* amorphous Ga-Zn oxide (Ga:Zn = 1:5), Zn atom (bonded to 4 O at 1.94 to 1.97 Å), defect-free, quenched sample 7: HSE06 on r2SCAN geometries (remark: such values missed their lab check; a learned potential made the glass) ⁶⁷Zn NQCC (C_Q) -9.7 MHz
* amorphous gallium zinc oxide with an atomic Ga:Zn ratio of 1:2, Zn atom (bonded to 4 O; 3.76 Å from the defect) at an O vacancy (charge +2; the missing O was bonded to 1 Ga and 3 Zn; nearest metals Zn at 2.1 Å, Zn at 2.3 Å, Zn at 2.5 Å, Ga at 3.1 Å and Zn at 3.3 Å): r²SCAN (remark: such values missed their lab check; a learned potential made the glass; includes a lasting rearrangement of the glass) ⁶⁷Zn NQCC (C_Q) -11.5 MHz, EFG tensor asymmetry 0.87
* amorphous indium zinc oxide with an atomic In:Zn ratio of 1:3, Zn atom (bonded to 4 O; 2.90 Å from the defect) at an O vacancy (charge 0; the missing O was bonded to 2 In and 2 Zn; nearest metals In at 1.5 Å, In at 2.0 Å, Zn at 2.5 Å, Zn at 2.9 Å and Zn at 3.0 Å): r²SCAN (remark: such values missed their lab check; a learned potential made the glass; includes a lasting rearrangement of the glass) ⁶⁷Zn NQCC (C_Q) -16.5 MHz, EFG tensor asymmetry 0.81
* amorphous indium zinc oxide with an atomic In:Zn ratio of 1:2, Zn atom (bonded to 4 O; 2.29 Å from the defect) at an O vacancy with two H 4.1 and 4.2 Å away (charge 0; as two H on metals; the missing O was bonded to 4 In; the metals nearest to the vacant site are In at 2.3 Å, In at 2.6 Å, In at 2.6 Å, In at 2.8 Å and Zn at 3.0 Å): r²SCAN (remark: such values missed their lab check; a learned potential made the glass; the sign means little, as η is near 1) ⁶⁷Zn NQCC (C_Q) -24.1 MHz, EFG tensor asymmetry 0.99